Computed values

monoclinic ordered Cd0.5Zn0.5S (space group Cm, no. 8); DFT (PBEsol); m_h* (harmonic average over directions): 0.376 mₑ
BiNbO4 (space group Cmmm); DFT (PBE); m_h* (harmonic average over directions): 0.383 mₑ
scotlandite (PbSO3), (010)-plane biaxial strain: +0.75%; DFT (PBEsol); m_h* (harmonic average over directions): 2.835 mₑ; strain energy per atom: 0.358 meV atom⁻¹; average of the two in-plane principal stresses (tension taken as positive): 0.832 GPa
monoclinic K2S2O4ClF (space group Pm, no. 6), uniaxial strain ε = -3% along [100]; DFT (r2SCAN) (remark: doubtful); m_h* (harmonic average over directions): 0.526 mₑ
monoclinic ordered Ge1.5Si1.5N4 (space group Cc, no. 9), (001)-plane biaxial strain: +1%; DFT (PBEsol) (remark: doubtful); m_h* (harmonic average over directions): 1.262 mₑ
CaCO3 (space group Ama2), +2% biaxial strain in the (001) plane; DFT (PBE) (remark: doubtful); m_h* (harmonic average over directions): 2.994 mₑ
tetragonal Li6O2ClBr (space group P4/mmm, no. 123), (001)-plane biaxial strain: +2%; TPSS (remark: doubtful); m_h* (harmonic average over directions): 1.182 mₑ
In3GaTe2Se2, sheet, -2% uniaxial strain in its plane, at right angles to a shortest lattice vector; PBE+D3 (remark: doubtful); m_h* (harmonic average over directions): 0.245 mₑ
monoclinic GeSi2 (space group Cm, no. 8), uniaxial strain ε = +0.8% along [010]; DFT (PBE); m_h* (harmonic average over directions): 0.248 mₑ; strain energy per atom: 0.559 meV atom⁻¹; σ (uniaxial, tension positive): 0.990 GPa
monoclinic Pb5SnS4Se2 (space group C2/m, no. 12); DFT (r2SCAN) (remark: doubtful); m_h* (harmonic average over directions): 0.146 mₑ
trigonal ordered Mg0.5Zn0.5O (space group P3m1, no. 156), (0001)-plane biaxial strain: -0.5%; DFT (PBE); m_h* (harmonic average over directions): 0.842 mₑ; strain energy per atom: 0.441 meV atom⁻¹; average of the two in-plane principal stresses (tension taken as positive): -1.024 GPa
monoclinic GeSiN2O (space group P21, no. 4), (100)-plane biaxial strain: -3%; GLLB-SC; m_h* (harmonic average over directions): 1.996 mₑ
MgSn2O3, sheet, uniaxially strained by +1% along a shortest lattice vector; DFT (PBE) (remark: doubtful); m_h* (harmonic average over directions): 6.822 mₑ
monoclinic TaNbO5 (space group P21/m, no. 11), +2.25% [010]/[100] shear strain; DFT (PBE); m_h* (harmonic average over directions): 2.468 mₑ; strain energy per atom: 1.236 meV atom⁻¹; stress in shear: 1.238 GPa
orthorhombic Pb2ZrSiO6 (space group Amm2, no. 38); DFT (PBEsol); m_h* (harmonic average over directions): 0.427 mₑ
monoclinic NiAs2 (space group C2/c, no. 15); LDA (VWN) (remark: doubtful: the gap is so narrow that the bands may be inverted); m_h* (harmonic average over directions): 0.465 mₑ
ilmenite-type MgGeO3 (space group R-3, no. 148), external pressure of 2.5 GPa; DFT (PBE) (remark: doubtful: the cell isn't fully relaxed); m_h* (harmonic average over directions): 2.110 mₑ
Mg2Pb3Se5 (space group I4/mmm), +0.8% uniaxial strain along [100]; optB88-vdW; m_h* (harmonic average over directions): 0.213 mₑ
rhombohedral ScGa2AlO6 (space group R3, no. 146), (0001)-plane biaxial strain: -0.75%; MS2; m_h* (harmonic average over directions): 2.096 mₑ
tetragonal SnZrSe4 (space group I-4, no. 82); DFT (PBE); m_h* (harmonic average over directions): 0.924 mₑ
GeSc2S2Te2 (space group I-4m2); DFT (r2SCAN) (remark: doubtful: the gap is so narrow that the bands may be inverted); m_h* (harmonic average over directions): 0.578 mₑ
rhombohedral Cs2CdSeSO6 (space group R3m, no. 160), external pressure of 3 GPa; DFT-LDA (remark: doubtful); m_h* (harmonic average over directions): 2.138 mₑ
Sr2HfTiO6 (space group P4/mmm), -1% uniaxial strain along [100]; GLLB-SC (remark: doubtful); m_h* (harmonic average over directions): 1.500 mₑ
monoclinic ZrO2 (space group P21/c), +2% biaxial strain in the (001) plane, other dimensions held; DFT (PBEsol) (remark: doubtful); m_h* (harmonic average over directions): 2.431 mₑ